At the r2SCAN+rVV10 level, NbVO5 (space group P21/m) shows an energy of formation of -2.64 eV/atom.
According to r²SCAN, CoMn3MoN5 (space group Cmc21) has an energy of formation of -0.45 eV/atom.